Computed values

We ran r2SCAN on tetragonal LaRu4AlGe3 (I4mm) and found that its formation energy is -0.58 eV/atom. When rhombohedral CsBiSe2 (R-3m) is calculated with r2SCAN+rVV10, the −ΔE_rxn for O2 uptake is 3.30 eV per molecule and the gravimetric O2 uptake in the first step is 2.4 %. We ran PBE on B2 LuMg and found that its shear elastic modulus is 25 GPa and its elastic modulus is 63 GPa. When tetragonal TiVC2 (I41/amd) (compare: mixture) is calculated with PBEsol against the same mixture, the formation energy with respect to competing phases (PBEsol) is 33 meV/atom. Experimentally, KIO4 (I41/a) has a density of 3.618 g/cm³ (tetragonal, H0_4). When scheelite-type KIO4 is calculated with r2SCAN, the volumetric mass density is 3.71 g/cc, the energy relative to competing phases is 78 meV/atom and the cohesive energy per atom is 3.00 eV/atom. When monoclinic Rb3Pt2Sc3S10 (Cm) is calculated with HSE06, the calculated bandgap energy is 1.72 eV. We ran r2SCAN on TaFe3Sb2 (P-4m2) and found that its average volume per atom is 17.3 Å³/atom. When cubic MnFeCoSi (F-43m) (double counting: fixed, kelvin: 600) is calculated with PBEsol+DMFT at 600 K with a fixed double counting, paramagnetic, the DMFT gap in the paramagnetic phase is 0.0 eV, the max. long-lived local moment m_z (DMFT, PM phase) is 3.0 μB and the largest DMFT instantaneous on-site magnetic moment (z component) is 3.30 μB. In the lab, TiOCl (Pmmn) shows a band gap of 1.8 eV. We ran r2SCAN+rVV10 on TiOCl (Pmmn) and found that its calculated bandgap energy is 0.33 eV. When CoRuCl6 (R3) is calculated with HSE06, the HSE06 band gap is 1.43 eV. When shandite Ni3Pb2S2 is calculated with r2SCAN+rVV10, the net magnetic moment μ is 0.00 μ_B/atom. When hexagonal TiMnSi (P-62m) is calculated with r2SCAN, the maximum local magnetic moment is 3.07 μB, the magnetization is 0.67 T, the spin polarization ratio at the Fermi energy (absolute value) is 29 % and the lowest energy among non-FM spin configurations, referenced to FM is 40 meV per magnetic atom. When hexagonal Li2AgAs (P63/mmc) is calculated with PBE, the formation energy is -0.50 eV/atom. Measurements on SrY2O4 (Pnma) find a density of 5.28 g/cm³ (polycrystal, 298 K, 98.8% dense, geometric measurement). We ran r2SCAN on orthorhombic SrY2O4 (Cmcm) and found that its volumetric mass density is 5.26 g/cc, its energy relative to competing phases is 32 meV/atom and its cohesive energy per atom is 6.65 eV/atom. We ran HSE06 on TmScS3 (R32) (remark: 4f levels left out) and found that its calculated bandgap energy is 2.88 eV. We ran r2SCAN+rVV10 on ThMn6Sn6 (P6/mmm) and found that its volumetric mass density is 8.22 g/cc, its energy relative to competing phases is 10 meV/atom, its cohesive energy per atom is 3.89 eV/atom and its DOS(E_F) is 0.67 per eV per atom. We ran r2SCAN+rVV10 on triclinic RbCuFeF6 (P1) and found that its maximum local magnetic moment is 3.95 μB, its magnetization is 0.00 T and its lowest energy among non-FM spin configurations, referenced to FM is -54 meV per magnetic atom. We ran r2SCAN on TlTaB2O6 (Cc) and found that its formation energy is -2.55 eV/atom. We ran r2SCAN on layered LiNbO2 and found that its incompressibility is 167 GPa. Measurements on Na3AsS3 (P213) find a density of 2.47 g/cm³. We ran PBE on Na3AsS3 (R3c) and found that its volumetric mass density is 2.39 g/cc, its energy relative to competing phases is 15 meV/atom and its cohesive energy per atom is 3.05 eV/atom. We ran r2SCAN on hexagonal MgZr (P-6m2) and found that its net magnetic moment μ is 0.00 μ_B/atom. When rhombohedral Au3InCl6 (R-3) is calculated with HSEsol, the formation energy is -0.59 eV/atom. We ran HSE06 on Sn2SeBr2 (R-3m) and found that its calculated bandgap energy is 1.21 eV. We ran r2SCAN+U+rVV10 on monoclinic FeBr2F (C2/c) and found that its maximum local magnetic moment is 3.75 μB, its magnetization is 0.00 T and its lowest energy among non-FM spin configurations, referenced to FM is -171 meV per magnetic atom.